gadolinium metaborate [P1̄] by hybrid DFT (HSE06) (remark: without LO-TO splitting) → highest Γ-point phonon frequency 1551 1/cm
VW2Se2S2 [P-1] by r2SCAN+rVV10 (remark: without LO-TO splitting) → highest Γ-point phonon frequency 345 1/cm